First-principles data

Task: estimate the r2SCAN+rVV10 result for Pd(111) bonded to scheelite-structured LiYF$_4$(101) (remark: this method failed a lab check: a work of adhesion's change between two substrates).
Answer: ideal work of separation 0.500 J/m^2, adhesion work (no more than twice the surface energy of the metal) 0.503 J/m^2 and contact angle 137 degrees